[PBEsol] MgCd2HgS4 (P3m1): ΔEf = -0.70 eV per atom
[GW (G0W0@PBEsol)] ScF3 (Pm-3m): calculated smallest direct gap = 11.30 eV